[DFT (r2SCAN)] amorphous ternary oxide containing gallium and zinc in a mole ratio of 1 to 2, Ga atom (bonded to 4 O at 1.80 to 1.91 Å), quenched sample no. 2, free of defects (remark: such values missed their lab check; a learned potential made the glass): quadrupole interaction constant C_Q of the ⁷¹Ga nucleus = -18.9 MHz, electric field gradient asymmetry parameter = 0.83